- Mn$_{3}$Co in Pm$\bar{3}$m: DFT (PBEsol) (remark: doubtful) formation energy -0.03 eV/atom
- CdHg$_{2}$S$_{3}$ in P3m1: DFT (PBEsol) formation energy -0.33 eV/atom
- V$_{2}$MnCoSb$_{2}$ in R3m: DFT (r2SCAN) (remark: doubtful: it includes the strain energy of another functional's geometry) formation energy -0.15 eV/atom
- Na$_{2}$H$_{8}$AsPO$_{10}$ in Pm: SCAN (remark: doubtful: it includes the strain energy of another functional's geometry) formation energy -1.55 eV/atom
- CsCrP$_{2}$Te$_{7}$ in C2: SCAN (remark: doubtful: it includes the strain energy of another functional's geometry) formation energy -0.21 eV/atom
- ScBi$_{3}$Sb$_{4}$Se$_{4}$Te$_{8}$, ultrathin sheet: MACE-MPA-0 (machine-learned potential) formation energy -0.41 eV/atom
- WMoTe4 in Pmn21: rev-vdW-DF2 (remark: doubtful: it includes the strain energy of another functional's geometry) formation energy -0.11 eV/atom
- SrGaAl in P-6m2: PW91 (remark: doubtful: it includes the strain energy of another functional's geometry) formation energy -0.41 eV/atom
- Cd$_{2}$Zn$_{3}$S$_{5}$ in R3m: AM05 formation energy -0.61 eV/atom
- Sn$_{2}$S$_{3}$Se in Cm: DFT-LDA (remark: doubtful: it includes the strain energy of another functional's geometry) formation energy -0.47 eV/atom
- Ta$_{3}$NbN$_{4}$O$_{4}$ in Cm: DFT (PBE) formation energy -1.87 eV/atom
- TiS$_{2}$ in P$\bar{3}$m1: PBE+D3(BJ) formation energy -1.41 eV/atom; vs lab value: formation enthalpy -400.8 kJ/mol (298.15 K)
- MoS$_{3}$ in P4/ncc: TPSS (remark: doubtful: it includes the strain energy of another functional's geometry) formation energy -0.29 eV/atom; vs lab value: MoS3 (phase not stated): formation enthalpy -0.663 eV/atom (298 K)
- ZnSnTe3 in R3m: DFT (PBE) (remark: doubtful: it includes the strain energy of another functional's geometry) formation energy -0.13 eV/atom
- In$_{2}$SeS in Pm, ultrathin sheet, 1 layer thick: PBE+D3 (remark: doubtful: it includes the strain energy of another functional's geometry) formation energy -0.52 eV/atom
- Bi$_{2}$Sb$_{2}$S$_{3}$Te$_{3}$ in Cm: PET-OMat-S+D3(BJ) (machine-learned potential) formation energy -0.26 eV/atom